Calculated properties

With GGA-PBEsol, we obtain for V6RuCo in Pm-3 (-0.5% uniaxial strain along [001]) a N(E) within ~0.2 eV of E_F of 0.878 states/eV per atom, an E(ε) − E(0) of 0.378 meV atom⁻¹ and a tension-positive uniaxial stress of -1.769 GPa.
Calculations on CaNiO2 in P4/mmm (at p = 4 GPa) with r2SCAN-L (remark: doubtful: the average over energy may be far from the value at the Fermi level itself, and can even change the other way) yield a N(E) within ~0.2 eV of E_F of 0.510 states/eV per atom.
With HSE, we obtain for CrCu2ZnN in P4/mmm a N(E) within ~0.2 eV of E_F of 0.210 states/eV per atom, a spin polarization around the Fermi energy of -8.09 % and a largest on-site spin moment of 2.723 μB.
Calculations on Zr2CoPtSi2 in C2/m with GGA-PBEsol yield a N(E) within ~0.2 eV of E_F of 0.485 states/eV per atom, a VRH shear modulus G of 113.8 GPa, a Hill Young's modulus E_H of 285.8 GPa, a Voigt-Reuss-Hill Poisson ratio ν_VRH of 0.255, an isotropic aggregate V_P of 6.231 km/s and an isotropic aggregate V_S of 3.571 km/s.
With r2SCAN-L, we obtain for Zr2SiC in P63/mmc (-0.5% biaxial strain in the (0001) plane) a N(E) within ~0.2 eV of E_F of 0.376 states/eV per atom.
Calculations on HfMnIr2Co2Ga2 in P-4m2 with r²SCAN yield a N(E) within ~0.2 eV of E_F of 0.226 states/eV per atom, a spin polarization around the Fermi energy of 48.83 %, a largest on-site spin moment of 3.402 μB and an orbital moment m_orb of the most strongly magnetic element of 0.041 μB.
With GGA-PBEsol, we obtain for hexagonal C40 TiSi2 a N(E) within ~0.2 eV of E_F of 0.398 states/eV per atom.
With GGA-PBEsol, we obtain for Ag4Sb in C2/m a N(E) within ~0.2 eV of E_F of 0.283 states/eV per atom, a VRH shear modulus G of 24.74 GPa, a Hill Young's modulus E_H of 68.65 GPa, a Voigt-Reuss-Hill Poisson ratio ν_VRH of 0.387, an isotropic aggregate V_P of 3.653 km/s and an isotropic aggregate V_S of 1.566 km/s.
With r²SCAN, we obtain for Ga5NAs3Sb in R3m a N(E) within ~0.2 eV of E_F of 0.072 states/eV per atom.
Calculations on SnTe in I4/mmm with DFT-LDA yield a N(E) within ~0.2 eV of E_F of 0.267 states/eV per atom and a mean Fermi velocity ⟨v_F⟩ of 7.318 10⁵ m/s.
Calculations on GaAl3N2As2 in Cm (biaxially strained by -0.5% in the (010) plane) with GGA-PBEsol yield a N(E) within ~0.2 eV of E_F of 0.035 states/eV per atom, an E(ε) − E(0) of 0.329 meV atom⁻¹ and a mean in-plane normal stress in the tension-positive convention of -0.758 GPa.
Calculations on Hf2CAs in P63/mmc with r²SCAN yield a N(E) within ~0.2 eV of E_F of 0.425 states/eV per atom.
Calculations on Fe4Al in I4/m with AM05 yield a N(E) within ~0.2 eV of E_F of 0.906 states/eV per atom, a spin polarization around the Fermi energy of -14.56 % and a largest on-site spin moment of 2.096 μB.
Calculations on MoIr2Co in Ama2 (under uniaxial strain of +2% in the [100] direction) with r²SCAN yield a N(E) within ~0.2 eV of E_F of 0.541 states/eV per atom, a spin polarization around the Fermi energy of 1.53 %, a largest on-site spin moment of 1.607 μB, an E(ε) − E(0) of 8.033 meV atom⁻¹ and a tension-positive uniaxial stress of 9.410 GPa.
With r2SCAN+rVV10, we obtain for Zr2GaB in R-3m a N(E) within ~0.2 eV of E_F of 0.418 states/eV per atom and a mean Fermi velocity ⟨v_F⟩ of 5.155 10⁵ m/s.
With DFT-LDA, we obtain for Pd4SnSb in P4mm (with the lattice vectors of Ag4SnSb) a N(E) within ~0.2 eV of E_F of 0.500 states/eV per atom.